DFT results

Crystal & System & Method & Remark & ΔE(quintet → singlet) excluding zero-point energy [eV] \\
\hline
gaseous NiO2 & name: nickel dioxide & PBE0-D3(BJ)//ωB97X-D3(BJ) & the singlet is spin-contaminated, so the true gap may differ much; a ground state's spin is unsure & 0.30 \\
gaseous Mo(allyl)(CO)⁺ & quintet, cation of: (allyl)(carbonyl)molybdenum & B2GP-PLYP-D3(BJ)//ωB97X-D3(BJ) & the singlet is spin-contaminated, so the true gap may differ much; a ground state's spin is unsure & 0.22 \\